orthorhombic CuZr2P (Amm2); GAM; volume: 17 Å³/atom
rhombohedral ordered Mg0.75Hg0.25Se (R-3m); DFT-PBEsol; volume: 21 Å³/atom